DFT results

- HfMgB4 (P6/mmm), 1 + 1 superlattice: HSE06 calculated band gap 0.00 eV
- ordered Si1.5Ge1.5N4 (No. 9): DD-PBE0 calculated band gap 5.64 eV
- ordered AlP0.25As0.75 (No. 25), -3% uniaxial strain parallel to [001]: HSE06 calculated band gap 1.86 eV
- Mg3Te2Se (No. 71): r2SCAN calculated band gap 1.05 eV
- ordered PbHg0.5Zn1.5O3 (No. 156): TM (remark: doubtful: the gap is so narrow that the bands may be crossed or inverted) calculated band gap 0.06 eV
- Pb2BiSbSe5 (No. 8), in the unit cell of Sn2BiSbSe5: MS-B86bl calculated band gap 0.20 eV
- CdPt5P (P4/mmm): HSEsol calculated band gap 0.00 eV
- SnCdS2 (No. 5): B1WC calculated band gap 1.14 eV
- ordered Ag2AuTa0.5Nb0.5S4 (No. 115): r2SCAN+SOC calculated band gap 1.44 eV
- TiMo2Al9 (No. 69): HSE06 calculated band gap 0.00 eV
- FeNi3Al4 (No. 123): HSE06 calculated band gap 0.00 eV
- SrAg2GaS4 (No. 121): r2SCAN calculated band gap 0.00 eV